Simulation summary

aqueous [Au(C5H7O2)(H2O)], linear, singlet, ligand bound by 1 C; ligand, in any protonation state: acetylacetonate / B3LYP-D4/C-PCM with no outer waters / Au–C bond distance to the ligand: 2.084 Å / length of the Au–O(aqua) bond: 2.163 Å